At the rev-vdW-DF2//r2SCAN+rVV10 level, the etch step (*Ge)GeH(OH)2 + HF(g) + H2O(g) → *GeH + GeHF(OH)2(g) + H2O(g) (HF breaking the last Ge-Ge back bond, with H2O as the proton's relay) on H-covered Ge(111) with one adatom bound to each topmost Ge (supercell cross-section 1.25 nm²) (remark: not checked against measurements) shows a co-adsorption energy of both molecules before reaction (negative if bound) of -1.12 eV, a reaction energy (from the separated reactants to the separated products) of 0.00 eV, a reaction energy (from the separated reactants to the adsorbed products, before desorption) of -0.51 eV and a desorption energy of both gaseous products of 0.51 eV. At the r2SCAN+rVV10 level, the etch step (*N)2(*NH)SiH + HF(g) + NH3(g) → (*N)2(*NH)SiF + H2(g) + NH3(g) (HF replacing H, with NH3 as the proton's relay) on β-Si3N4 (0001) slab, Si-H coverage 6.0 nm⁻² and NH coverage 6.0 nm⁻² (supercell cross-section 1.50 nm²) (remark: not checked against measurements) shows a co-adsorption energy of both molecules before reaction (negative if bound) of -1.20 eV, a reaction energy (from the separated reactants to the separated products) of -1.62 eV, a reaction energy (from the separated reactants to the adsorbed products, before desorption) of -1.98 eV and a desorption energy of both gaseous products of 0.36 eV. At the r2SCAN+rVV10 level, the reaction O-H* + SiCl4 + NH3 → O-SiCl3* + NH3·HCl (first ligand exchange) on α-cristobalite SiO2(101) with 4.9 single silanols per nm² (1.63 nm² cell) (remark: not checked against measurements) shows a co-adsorption energy of both molecules before reaction (negative if bound) of -1.22 eV and a reaction energy (from the separated reactants to the adsorbed products, before desorption) of -2.20 eV.